Calculated properties

According to GGA-PBEsol, the (010) ordered GeS₀.₅Te₀.₅ surface in No. 8 (11.9 Å film) has an electron affinity χ of 4.13 eV.